formula & case & theory & remark & In 1s XPS binding energy shift (initial-state approximation) referenced to the mean of all In sites in the defect-free film [eV] & initial-state indium 1s core-electron binding energy minus that of the same atom without the defect [eV] \\
\hline
amorphous InGaZnO4 & In atom (bonded to 6 O; 3.07 Å from the defect) at interstitial H (charge -1; as H on metal; nearest metals Ga at 1.6 Å, In at 2.5 Å, In at 2.8 Å, In at 3.1 Å and Ga at 3.2 Å) & r2SCAN meta-GGA & not checked against measurements; a learned potential made the glass; usually not the lowest form at this charge; without the cell's charged background, about 0.2 eV higher per unit of positive charge; with the core hole its sign may differ & 0.01 & 0.07 \\